Task: estimate the r²SCAN result for Al2MoTi3 (P-3m1) (ε = +1.5% along [0001], all other strain components zero).
Answer: mean NN distance 2.719 angstrom, shortest Ti–neighbor distance in the first coordination shell 2.688 angstrom and longest Ti–X distance (X = first-shell neighbor) 3.241 angstrom